According to Boltzmann equation in PET-MAD, on a structure that the potential relaxed and DFT didn't, ordered Mg0.5Cd0.5Sb (space group P2_12_12_1, No. 19) (temperature: 300) has an average lattice thermal conductivity at room temperature from the Boltzmann transport equation with a machine-learned potential of 1.53 W/m·K, a lattice thermal conductivity along the most conductive direction at room temperature from the Boltzmann transport equation with a machine-learned potential of 1.65 W/m·K, a Boltzmann-transport lattice thermal conductivity κl along the poorest-conducting direction at room temperature from a machine-learned force field of 1.42 W/m·K, a max-to-min anisotropy ratio of the phonon thermal conductivity at room temperature from BTE calculations with a machine-learned force field of 1.16, an average lattice thermal conductivity without isotope scattering at room temperature from the Boltzmann transport equation with a machine-learned interatomic potential of 1.53 W/m·K and a mean relative phonon linewidth at room temperature (BTE, machine-learning potential) of 3.00 %.